Formula & Space group & System & Theory & Average distance from each atom to its closest neighbor [Å] & Slab thickness between the outermost nuclei [Å] & Minimum distance between any two atoms [Å] \\
\hline
monoclinic Pt₅Ni₄(001) surface & C2/m & t_film = 15.1 Å & r2SCAN meta-GGA & 2.554 & 13.91 & 2.401 \\
tetragonal Sc₃Co₂Zn(110) surface & P4/mmm & t_film = 8.7 Å & r2SCAN meta-GGA & 2.617 & 6.816 & 2.466 \\
orthorhombic SrNi₄P₂(100) surface & Cmmm & t_film = 9.7 Å & r2SCAN meta-GGA & 2.285 & 7.927 & 2.085 \\
hexagonal Ti₄AlGeN₂(112̄0) surface & P6̄m2 & t_film = 6.0 Å & r2SCAN meta-GGA & 2.157 & 5.034 & 1.921 \\
Ta2Rh & I4/mcm & (101) surface, 11.9 Å film & r2SCAN meta-GGA & 2.604 & 10.26 & 2.512 \\
tetragonal HfNbPd(100) surface & P4/nmm & t_film = 8.5 Å & r2SCAN meta-GGA & 2.675 & 6.673 & 2.599 \\
Sr2TiPtO6 & I4/m & (100) surface, 11.0 Å film & HSE06 hybrid DFT & 2.008 & 10.60 & 1.730 \\
trigonal Na₂ThF₆(112̄0) surface & P3̄1m & t_film = 11.3 Å & HSE06 hybrid DFT & 2.209 & 9.248 & 2.129 \\